Calculated properties

* CoPtNi3Al3 [Pm], neutral Al vacancy (site 1 of 3), 24-atom cell, from the pure elements: GGA-PBEsol energy of formation 2.78 eV
* YSc2InN4 [Cmmm], indium-site cadmium, 1 out of 6: LDA (remark: doubtful: it includes the strain energy of another functional's geometry) energy of substitution 1.86 eV
* Ba2CaTaO6 [C2/m]: HISS DOS near EF (about ±0.2 eV) 0.698 states/eV per atom
* Pt3In [C2/m], neutral N interstitial, 32-atom cell: AM05 DOS near EF (about ±0.4 eV) 0.585 states/eV per atom
* Ru3Cu8 [C2/m], ruthenium-site silver (next to 11 Cu and 1 Ru), 1 out of 9: r²SCAN energy of substitution -0.30 eV
* TiPtAu7 [Imm2]: r²SCAN calculated bandgap 0.00 eV
* Ta2IrAl3 [P63/mmc]: r²SCAN+D3(BJ)-ATM+SOC (remark: doubtful: it includes the strain energy of another functional's geometry) formation energy per atom -0.66 eV atom⁻¹
* ScZrN2 [P4/mmm], scandium-site tungsten, 10% W doping: r²SCAN DOS near EF (about ±0.4 eV) 0.246 states/eV per atom
* cubic SrTiO3, strontium-site zirconium, 1 out of 8: BEEF-vdW (remark: doubtful: the moment doesn't fit the electron count, so bands are partly filled on this k-mesh) total magnetization of the cell 0.666 μB, maximum local spin moment 0.399 μB
* V6Mo5In [Immm]: HSE12s calculated bandgap 0.00 eV
* ordered In0.25Al0.75BAs2 [Cm], arsenic-site phosphorus (site 7 of 8), 1 out of 24: MS-PBEl DOS near EF (about ±0.4 eV) 0.085 states/eV per atom
* MgGa2Te4 [R-3m], two-dimensional structure, 1L: r²SCAN+D3(BJ) formation energy per atom -0.52 eV atom⁻¹
* Ba2Mg6Sn3 [P-62m], (10-10) slab, slab thickness = 15.1 Å: MVS work function φ 3.03 eV
* ordered Al0.5In1.5Se5 [P1]: PET-MAD-S 1.6+D3(BJ) (machine-learned potential) B0 19 GPa
* Ag2HgGeS2Te2 [Fmm2]: SevenNet-0 (machine-learned potential) (remark: doubtful: it relaxed to a cell whose proportions differ from the given one's by over 8%) lowest ω_opt(Γ) (< 0 if imaginary) 10.09 cm^-1
* RuIr4 [I4/m]: MGGAC DOS near EF (about ±0.2 eV) 0.859 states/eV per atom